DFT results

[RPBE-D3//r2SCAN+rVV10] O2 adsorbed on bare rutile-phase SnO2(110), adsorbed as the whole molecule, 0.78 per square nanometre (remark: not checked against measurements; depends on the slab's thickness): adsorption energy (negative if bound) = -0.13 eV